Simulation summary

Task: estimate the PET-OMat-S (machine-learned potential) result for K2GeBr6 (space group P21/c).
Answer: lowest zone-centre optic mode frequency (negative when imaginary) 27.15 1/cm